First-principles data

crystal	symmetry	functional	Re(ε) at 633 nm	imaginary permittivity ε″ at 633 nm
NbAl	P2_1/m, no. 11	r2SCAN meta-GGA	4.5	23
Y4GeP3	Pm-3m, no. 221	r2SCAN meta-GGA	4.0	7.9
Pt4InB	C2/c, no. 15	r2SCAN meta-GGA	-4.1	15
Sc6Ni5	Immm, no. 71	r2SCAN meta-GGA	-0.76	8.6
SrAg8Al4	I4/mmm, no. 139	r2SCAN meta-GGA	-14	17
C6H8FeN10O2S2	C2/c, no. 15	r2SCAN+rVV10	4.5	0.28
CaCo2Si2	I4/mmm, no. 139	r2SCAN meta-GGA	-1.4	12
Zr2As5	Cmcm	r2SCAN+rVV10	0.57	18
NbCo4Ga	F-43m	r2SCAN meta-GGA	-3.8	24
Ir2PdSn4	R-3m, no. 166	r2SCAN meta-GGA	-1.9	15
Zr4SiN2	Cmcm, no. 63	r2SCAN meta-GGA	-0.27	20
RuIrO4	Cmmm, no. 65	r2SCAN meta-GGA	-1.7	6.2
Sr2Ga3	Fdd2	r2SCAN meta-GGA	-5.6	19
TiAsS	Immm, no. 71	r2SCAN meta-GGA	8.3	27
TiVS2	Pmma, no. 51	r2SCAN meta-GGA	4.9	13
Ca3Ir3Zn	Cmcm, no. 63	r2SCAN meta-GGA	3.0	18
Ti6PtSn	Pm-3, no. 200	r2SCAN meta-GGA	-11	18
MgRh2IrB	P4/mmm, no. 123	r2SCAN meta-GGA	6.5	29
ScPt2Ge	P6_3/mmc, no. 194	r2SCAN meta-GGA	0.73	12
Pd8CuBi2	C2/m	r2SCAN meta-GGA	-7.3	18
Sc2NiAu	Fm-3m, no. 225	r2SCAN meta-GGA	0.05	8.6
AuInTe	P3m1	r2SCAN+rVV10	-3.7	22
Sc3PdAl3Sn2	P-62m, no. 189	r2SCAN meta-GGA	1.8	24
La3Ge4	Immm	r2SCAN meta-GGA	3.6	13